Calculated properties

r2SCAN+rVV10 gives the (0001) surface plane of Ge3Te2Se in P3m1 (remark: may be polar) a surface energy of 0.38 J/m2.
r²SCAN predicts that the (100) surface plane of cerium nitride (Ce3N4) in I-43d (remark: may be polar) has a surface energy of 1.28 J/m2.
r²SCAN predicts that the (102) surface plane of HgZnGeS4 in I-4 has a surface energy of 0.51 J/m2.
r2SCAN+rVV10 gives the (322) surface plane of Be2B3C2N7 in P1 a surface energy of 2.69 J/m2.
r²SCAN gives the (101) surface plane of sodium lithium erbium oxide (NaLi2ErO3) in P21/c a surface energy of 0.95 J/m2.
r2SCAN+rVV10 gives the (211) surface plane of bismuth telluride (BiTe) in Fm-3m a surface energy of 0.22 J/m2.
GGA-PBEsol gives the (001) surface of AgCu4CdSn2Te4Se4 in P-42m a surface energy of 0.39 J/m2.
r²SCAN predicts that the (10-10) surface of WC-type CrC in P-6m2 (no spin) has a surface energy of 2.84 J/m2.
r²SCAN predicts that the (101) surface plane of yttrium niobium nitride (Y4NbN5) in C2/m has a surface energy of 1.21 J/m2.
GGA-PBEsol gives the (10-12) surface plane of LuScVMoC4 in P-6m2 a surface energy of 2.32 J/m2.
r2SCAN+rVV10 predicts that the (20-21) surface plane of Ba-Pt-Zn compound BaPt3Zn2 in P6/mmm has a surface energy of 1.43 J/m2.
r²SCAN predicts that the (01-15) surface plane of sodium tantalum oxide (NaTaO3) in R-3c has a surface energy of 1.24 J/m2.